{"formula": "beta-SiC", "case": "C monovacancy neighboring a N atom occupying a C lattice site (V_C–N_C), 3C polytype, charge 0, spin 1/2, about Cs symmetry, nucleus: C with 4 Si at 1.87 to 1.90 Å, 1.87 Å from the atom with the most spin, mean of 2 alike", "xc": "DD-PBE0 on HSE06 geometries", "isotropic HFCC for ¹³C [MHz]": 25.6, "¹³C anisotropic hyperfine parameter b (A∥ = a + 2b) [MHz]": 5.56, "spin density integrated over the atom's Voronoi cell [electrons]": 0.056}